Computed values

Task: estimate the ωB97X-D3(BJ) result for gaseous POF⁺ (doublet, cation of: fluorooxophosphorus).
Answer: harmonic wavenumber (mode 1 of 3 in ascending order) 303 cm-1, harmonic wavenumber (mode 2 of 3 in ascending order) 971 cm-1 and harmonic wavenumber (mode 3 of 3 in ascending order) 1245 cm-1

Task: estimate the DFT-PBEsol result for random substitution of nitrogen by oxygen in tantalum nitride (No. 225) (concentration 24% on the nitrogen sublattice, 12.0 per 100 sites overall) (remark: the perfect host distorts too; the lattice partly rebuilt itself on relaxing; a cell changed shape, which a film might not allow).
Answer: density of states at the Fermi level 0.28 states/(eV atom)

Q: What does HSE06 on r2SCAN geometries give for the intrinsic stacking fault on (111) in AlAs (F-43m) (under 3% compressive strain along the plane's normal, counting the work against that constant stress, repeated every 45 Å) (remark: not checked against measurements)?
A: The calculated band gap without the fault is 1.830 eV.

Task: estimate the r2SCAN ΔSCF result for an O atom (neighbours In at 2.03 Å (which has 5 O), In at 2.15 Å (5 O), In at 2.28 Å (6 O)) in InGaZnO₄ (amorphous, quench rate = 270 K/ps) (sample 8, generated by quenching, no defect introduced) (remark: not checked against measurements; a learned potential made the glass).
Answer: core-level O 1s binding-energy shift (relative to its element's mean in the defect-free film) -0.20 eV

Task: estimate the DFT-PBEsol result for Cu_5 cluster on the clean m-HfO₂(1̄11) surface (most stable configuration found, no reaction with the surface) (remark: the same calculation in r2SCAN+rVV10 missed its lab check).
Answer: binding energy per atom against isolated adatoms (positive if bound) 1.27 eV, energy to detach one atom as an isolated adatom 1.66 eV, energy per atom relative to the bulk metal 1.34 eV, binding energy per atom against free atoms (positive if bound) 2.74 eV and energy to split into adsorbed clusters of 3 and 2 atoms 1.55 eV

Task: estimate the harmonic transition-state theory on RPBE//rev-vdW-DF2 result for the surface reaction Al(CH₃)₂Cl₂* + ScCl₂* ⟶ Al(CH₃)Cl₂* + Sc(CH₃)Cl₂* on the Al/Sc-terminated Al₃Sc(111) slab (remark: the saddle is only one stage's, and another may be higher; DFT didn't follow the whole path).
Answer: log10 of the forward rate constant in s⁻¹ (200 °C, per site at unit coverages) 3.9, log10 of the forward rate constant in s⁻¹ (300 °C, per site at unit coverages) 5.6, log10 of the forward rate constant in s⁻¹ (400 °C, per site at unit coverages) 6.7 and log10 of the backward rate constant in s⁻¹ (300 °C, per site at unit coverages) 4.4

Q: What does transition-state theory on r2SCAN+rVV10 give for MoOF4 adsorbed on m-ZrO₂(1̄11) hydroxylated with 4.5 bridging OH nm⁻² (1.33 nm² of surface per supercell) (remark: not checked against measurements; includes a rearrangement of the surface)?
A: The Arrhenius activation energy of molecular desorption (250 °C) is 3.00 eV, the log10 of the prefactor of molecular desorption in s⁻¹ (250 °C) is 18.4, the log10 of the rate constant of molecular desorption in s⁻¹ (150 °C) is -17.3, the log10 of the rate constant of molecular desorption in s⁻¹ (250 °C) is -10.5, the log10 of the rate constant of molecular desorption in s⁻¹ (350 °C) is -5.9 and the log10 of the rate constant of molecular desorption in s⁻¹ (450 °C) is -2.5.

Q: What does ωB97X-D3(BJ) give for gaseous GeH(CF3) (name: hydrido(trifluoromethyl)germanium)?
A: The Hirshfeld charge on the Ge atom is 0.31 e, the Hirshfeld charge on the H atom is -0.08 e and the Hirshfeld charge on the trifluoromethyl ligand is -0.22 e.

Q: What does r2SCAN+rVV10 give for the reaction Zr-O + H2O → Zr-OH + H-O of one molecule with one Zr-O bond in amorphous Zr2Al2O7 (at one 2.06 Å bond picked as typical, with the attacked Zr bonded to 8 O, and the leaving O to 3 Zr at angles of 111° and 121° to the bond, with the molecule beside it, before it reacts) (remark: a learned potential made the glass; other bonds change too)?
A: The distance from the attacked Zr to the leaving O is 2.07 Å, the distance from the attacked Zr to the molecule's O is 3.12 Å, the distance from the molecule's O to the transferred H is 0.98 Å and the distance from the leaving O to the transferred H is 2.28 Å.

Task: estimate the DFT-r2SCAN result for an O atom (bonded to 3 In and 1 Ga; 3.96 Å from the defect) at interstitial H (charge +1; as a hydroxyl; nearest metals In at 2.6 Å, Ga at 2.6 Å, In at 2.8 Å, In at 3.1 Å and In at 3.1 Å) in amorphous In-Ga-Zn oxide (In:Ga:Zn = 3:2:1) (remark: not checked against measurements; a learned potential made the glass; includes a lasting rearrangement of the glass; without the cell's charged background, about 0.2 eV higher per unit of positive charge; with the core hole its sign may differ).
Answer: initial-state O 1s binding-energy shift (relative to its element's mean in the defect-free film) 0.14 eV and initial-state O 1s binding-energy shift (relative to the same atom without the defect) -0.05 eV

Q: What does DFT-r2SCAN give for O bound to the C vacancy in tantalum carbide (No. 225) (O coordinated by 6 Ta) (remark: not checked against measurements)?
A: The binding energy of interstitial O to the vacancy (positive if they attract, without zero-point energy) is 5.00 eV and the binding energy of interstitial O to the vacancy (positive if they attract, with zero-point energy) is 5.06 eV.

Task: estimate the RPBE-D3//r2SCAN+rVV10 result for HBr on hydroxyl-covered wurtzite ZnO(0001), bridging OH density 5.6 nm⁻² (coverage 0.92 per nm², reacted: split into Br (on Zn) and H (on O), 1 Br-H bond opened) (remark: not checked against measurements; the slab has an unscreened polarization field; other products may be lower).
Answer: reactive adsorption energy from the gas (negative if exothermic) -2.47 eV

Task: estimate the DFT-HSE06 result for N_O in amorphous In-Ga-Zn-O (In:Ga:Zn = 2:1:2) (n-type limit (EF at the CBM), chemical potentials set by ½N₂ and ½O₂, original first shell of the O site: Zn at 2.01 Å, In at 2.08, 2.19 and 2.24 Å) (remark: a learned potential made the glass; not checked against measurements, and a related check on crystals missed; a single hole may be bound too weakly; one site in one model).
Answer: formation energy (charge 0) 4.81 eV

Task: estimate the HSE06 ΔSCF on r2SCAN+rVV10 geometries result for a Si atom (in Cl2HSi; bonded to H and 2 Cl, and to O of the surface) of reacted SiHCl3 (split into Cl2H2OSi (with OH from the slab, with no bond to the surface) and Cl (on Al)) on OH-terminated amorphous Al₂O₃ (7.2 OH nm⁻²) (coverage = 0.90/nm2) (remark: its lab check passed, but had no case like this; one small patch, and a learned potential made the glass; the surface is metastable, as it has a lower form; other products may be lower).
Answer: core-level Si 2p3/2 binding energy (from the vacuum level of the adsorbate-free surface, calibrated to one measured line) 108.08 eV

Task: estimate the scalar-relativistic r2SCAN result for the isolated neutral Ar–Cr diatomic system (lowest state identified, atoms colliding head-on, vs. initial relative kinetic energy) (remark: not checked against measurements).
Answer: distance of closest approach (at 1 eV) 2.150 Å, distance of closest approach (at 3 eV) 1.859 Å, distance of closest approach (at 10 eV) 1.535 Å, distance of closest approach (at 30 eV) 1.242 Å, distance of closest approach (at 100 eV) 0.932 Å and distance of closest approach (at 300 eV) 0.705 Å

Q: What does LC-ωPBE give for a Si dangling bond (backed by three O) near the interface of SiO2 on Si0.75Ge0.25(110) strained to Si (4.3 Å into the amorphous SiO2 from interface 2, total charge 0, reaction: Si• + H2 → Si-H + H) (remark: one path at one site in one model; the reactants have a lower arrangement; the same calculation in HSE06 missed its lab check)?
A: The energy of the initial state relative to the neutral dangling bond alone and H2 in the gas is 0.38 eV.

Task: estimate the scalar-relativistic Hartree-Fock result for an isolated pair of neutral Ne and Y atoms (lowest electronic state found, head-on collision, by centre-of-mass energy) (remark: not checked against measurements).
Answer: distance of closest approach (at 1000 eV) 0.4653 Å and distance of closest approach (at 3000 eV) 0.3034 Å

Task: estimate the DFT-PBEsol result for the Σ89 (850)[001] symmetric tilt grain boundary in fcc Ir (remark: not checked against measurements).
Answer: work of separation 4.89 J/m²

Q: What does r2SCAN+rVV10 give for the rock-salt phase of Al₀.₇₅Sc₀.₂₅N containing 6.25 at.% Mg (cation basis) with a compensating N-site vacancy fraction of 2.08% (zero stress, one Al₃₃Sc₁₂Mg₃N₄₇ special quasirandom structure (SQS))?
A: The effective coordination number of N is 5.7 and the mean bond length of N is 2.078 Å.

Task: estimate the LAK + Boltzmann transport with a constant mean free path result for YNiGe₃ (No. 65) (r²SCAN geometry, a < c < b setting) (remark: not checked against measurements).
Answer: transverse orbital magnetoresistance Δρ/ρ (averaged over three axes, with field times mean free path at 100 T nm) 2.5 %, transverse orbital magnetoresistance Δρ/ρ (averaged over three axes, with field times mean free path at 1000 T nm) 63 %, longitudinal orbital magnetoresistance Δρ/ρ (averaged over three axes, with field times mean free path at 100 T nm) 0.95 % and longitudinal orbital magnetoresistance Δρ/ρ (averaged over three axes, with field times mean free path at 1000 T nm) 17 %

Q: What does PBEsol on r2SCAN+rVV10 geometries give for the 8-formula-unit anatase TiO₂ cell containing 1 Y_Ti and 1 F_O (most stable configuration found, fully relaxed cell, Cm symmetry, parent anatase axes a ≤ b) (remark: not checked against measurements; functionals give different space groups)?
A: The mean Born effective charge of O along a is -2.83 e, the mean Born effective charge of O along b is -3.24 e, the mean Born effective charge of O along c is -2.81 e, the mean Born effective charge of F along a is -3.53 e, the mean Born effective charge of F along b is -0.87 e and the mean Born effective charge of F along c is -0.88 e.

Q: What does DFT-HSE06 give for interstitial Na in CuAu-ordered GaAlAs2 (P-4m2) (an ordered alloy)?
A: The distance from the Na atom to its nearest neighbour, Ga (charge +1) is 2.62 Å.

Task: estimate the TASK result for oxygen interstitial close to the amorphous HfO₂/amorphous InGaZn₄O₇ interface (3.3 Å into the amorphous InGaZn4O7 from interface 1, bonded to 1 O + 2 Zn at charge 0, bonded to 1 Hf + 3 Zn at charge -2) (remark: one site in one model; shallow levels aren't counted; includes a wider rearrangement of the stack; the defect moves or rebonds away from this site; its depth differs with its charge).
Answer: stable charge with the Fermi level at the VBM of amorphous InGaZn4O7 0.00 e and stable charge with the Fermi level at the CBM of amorphous InGaZn4O7 -2 e

Task: estimate the r2SCAN+rVV10 result for an unsupported 2-cation-layer (001) slab cleaved from ferroelectric o-Hf₀.₅Zr₀.₅O₂ (Pca21) ([001] polar axis, Hf and Zr on alternating atomic planes, H₂O adsorbed on both surfaces at 2 per 26 Å² each) (remark: not checked against measurements; it may have no barrier to the lower form; only metastable).
Answer: mean bond length of O bound to 3 cations (at the polarization's negative face) 2.10 Å, mean Bader charge of O bound to 3 cations (at the polarization's negative face) -1.29 e, mean bond length of OH bound to 2 cations (at the polarization's negative face) 2.22 Å and mean Bader charge of OH bound to 2 cations (at the polarization's negative face) -0.68 e

Q: What does rev-vdW-DF2 give for Hf(NEtMe)4 adsorbed on bare β-Mo2N(001) (molecular adsorbate, areal density 0.69 nm⁻²) (remark: the same calculation in r2SCAN+rVV10 missed its lab check; the surface is metastable, as it has a lower form)?
A: The adsorption energy (negative if bound) is -3.33 eV.

Task: estimate the r2SCAN+rVV10 result for the reaction MoOCl4 → MoOCl3* + Cl* at a full inhibitor layer of pyridine (bound by pyridine → C5H4N* + ½ H2; 4.5 per nm²) on pristine TiN(100) (1.78 nm² of surface per supercell) (remark: not checked against measurements; a product has no bond to the surface, and might desorb; its electronic state is in doubt).
Answer: reaction energy (from the separated reactants to the adsorbed products) -2.62 eV

Q: What does transition-state theory on rev-vdW-DF2//r2SCAN+rVV10 give for Hf(NO3)4 adsorbed on a full inhibitor layer of acetic acid (bound by AcOH → C2H3O2* + ½ H2; 7.6 per nm²) on clean Ru(0001) surface (1.57 nm² of surface per supercell) (remark: not checked against measurements; the adsorbed precursor is ionized, so this holds only at about one per cell; with estimated vibrations)?
A: The Arrhenius activation energy of molecular desorption (250 °C) is 0.73 eV, the log10 of the rate constant of molecular desorption in s⁻¹ (150 °C) is 8.9, the log10 of the rate constant of molecular desorption in s⁻¹ (250 °C) is 10.6 and the log10 of the rate constant of molecular desorption in s⁻¹ (350 °C) is 11.7.

Task: estimate the a collision-limit estimate on CCSD(T)//PBE0-D3(BJ) with Lindemann falloff result for the gas-phase reaction CH3CH(CH3)NCHCHNH → CH3CHNCHCHNH + CH3 (remark: not checked against measurements).
Answer: log10 of an upper bound on the rate constant in s⁻¹ (300 °C, in 100 Pa of N2) -8.4

Task: estimate the transition-state theory on r2SCAN+rVV10 result for the reaction Si2H6(g) → SiH3* + SiH3* (dissociative adsorption; the two halves go to the two atoms of one dimer) at whichever two nearby dimer atoms give the lowest path (bare Si and bare Si) on biaxially strained (+1.5%) clean Si(001)-(2×1) (slab model with a 2.44 nm² lateral cell) (remark: this method missed its lab check on barriers; a lower path may exist).
Answer: log10 of the rate constant of crossing the barrier in s⁻¹ (from the adsorbed state, 800 °C) 9.9 and log10 of the rate constant of crossing the barrier in s⁻¹ (from the adsorbed state, 1000 °C) 10.4

Task: estimate the r2SCAN+rVV10 result for the etch step *Mo + *Br → MoBr(g) (the Mo is an adatom, and takes Br from the terrace) on Mo(110) with 0.9 Br per nm² on its terrace (1.12 nm² cell) (remark: not checked against measurements; a higher saddle may lie on the way; a lower path may exist).
Answer: activation barrier 0.48 eV and reverse barrier (from the adsorbed products) 0.05 eV

Task: estimate the r2SCAN+rVV10 result for the reaction Si-O + NH3 → Si-NH2 + H-O of one molecule with one Si-O bond in low-k organosilicate glass (SiCOH) with a 2:3 CH3:Si ratio (Si₂₇C₁₈O₄₅H₅₄ supercell) (local geometry of one 1.63 Å bond selected for low product-state energy: target Si linked to 3 O and 1 C, outgoing O to 2 Si with a bridging angle of 138°) (remark: this method missed its lab check on reaction energies; the glass is a bond-switching model).
Answer: reaction energy (from the free gas and the empty glass, negative if favourable) 0.05 eV

Task: estimate the LAK on r2SCAN geometries result for an O atom (bonded to 2 Ga and 1 Zn at 1.84 to 2.00 Å) in amorphous In-Ga-Zn-O (In:Ga:Zn = 1:3:2) (sample 3, generated by quenching, no defect introduced) (remark: such values missed their lab check; a learned potential made the glass).
Answer: quadrupole coupling C_Q of ¹⁷O 4.21 MHz